Simulation summary

Within r2SCAN+rVV10, monoclinic Pb$_{2}$ThCl$_{8}$ [Cm] is found to have an E$_{form}$ of -1.94 eV atom⁻¹.
C8H20F4O4Te [P21] was studied in r2SCAN+rVV10, where its mean C Bader volume equals 8.3 Å^3, its mean H Bader volume equals 6.7 Å^3, its mean O Bader volume equals 12.3 Å^3, its mean Te Bader volume equals 14.2 Å^3 and its mean F Bader volume equals 15.6 Å^3.
Within r2SCAN, orthorhombic V$_{3}$Co$_{3}$Pt$_{2}$ [Pmmm] is found to have a D(E$_{F}$) with spin-orbit interaction of 0.77 per eV per atom and an E$_{coh}$ with spin-orbit coupling of 5.05 eV atom⁻¹.
Within r2SCAN, ScPdZn4 [F-43m] is found to have an average volume per atom of 15.0 Å³/atom.
monoclinic MgN$_{2}$I$_{2}$ [C2/m] was studied in r2SCAN+rVV10, where its average electron effective mass equals 0.62 m_e.
Ruddlesden–Popper Cs$_{3}$Cd$_{2}$Cl$_{7}$ was studied in r2SCAN+rVV10, where its in-plane (ab) hole effective mass equals 1.3 m_e.
Within r2SCAN+rVV10, tetragonal Sn$_{5}$Te$_{4}$Se [I4/mmm] is found to have a G of 31.0 GPa, a Young modulus of 76.3 GPa, a Poisson's ratio of 0.23, a mass density of 6.38 g/cm^3, a B of 47.5 GPa and a universal anisotropy index A^U of 2.5.
Within r2SCAN, cubic Ba$_{2}$CaAsO$_{6}$ [Fm$\bar{3}$m] is found to have a reflectance at 450 nm of 8 %, a reflectance at 550 nm of 7 %, a reflectance at 633 nm of 5 % and a reflectance at 650 nm of 5 %.
monoclinic GeO$_{2}$N [Pm] was studied in r2SCAN+rVV10, where its Ge 4s PDOS per atom integrated over occupied states equals 0.5, its band center ε_4s − E$_{VBM}$ of occupied Ge states equals -7.32 eV, its Ge 4p PDOS per atom integrated over occupied states equals 1.0, its band center ε_4p − E$_{VBM}$ of occupied Ge states equals -4.05 eV, its O 2p PDOS per atom integrated over occupied states equals 5.0 and its band center ε_2p − E$_{VBM}$ of occupied O states equals -2.23 eV.
Within r2SCAN, cubic K$_{2}$HoNpO$_{6}$ [Fm$\bar{3}$m] is found to have an average volume per atom of 15.3 Å³/atom.
tetragonal ScHf$_{2}$Pd$_{9}$ [P4/mmm] was studied in r2SCAN, where its DOS at E$_{F}$ equals 0.12 per eV per atom.
Within r2SCAN, tetragonal ZrVRh$_{6}$ [P4/mmm] is found to have an imaginary part of the dielectric constant due to interband transitions at 0.5 eV of 43, an imaginary part of the dielectric constant due to interband transitions at 0.75 eV of 49, an imaginary part of the dielectric constant due to interband transitions at 1 eV of 59, an imaginary part of the dielectric constant due to interband transitions at 1.25 eV of 55, an imaginary part of the dielectric constant due to interband transitions at 1.5 eV of 60 and an imaginary part of the dielectric constant due to interband transitions at 2 eV of 41.
monoclinic LaV$_{3}$O$_{9}$ [P2$_{1}$/m] was studied in r2SCAN, where its electron effective mass along the b axis equals 1.2 m_e, its electron effective mass at 24° from c* equals 13 m_e and its electron effective mass along a direction 24° from [100] equals 22 m_e.
Within r2SCAN, MgPd14Ga [P4/mmm] is found to have a ρλ along the worst axis of 11.2 ×10⁻¹⁶ Ω m².
Within r2SCAN, monoclinic Y$_{2}$CuGa [P2$_{1}$/m] is found to have a G of 35.7 GPa, a Young modulus of 91.3 GPa, a Poisson's ratio of 0.28, a mass density of 5.66 g/cm^3, a B of 67.7 GPa and a universal anisotropy index A^U of 1.0.
tetragonal LaRuRhAs$_{2}$ [I$\bar{4}$m2] was studied in r2SCAN, where its G equals 41.4 GPa, its Young modulus equals 111 GPa, its Poisson's ratio equals 0.33, its mass density equals 8.47 g/cm^3, its B equals 104 GPa and its universal anisotropy index A^U equals 2.5.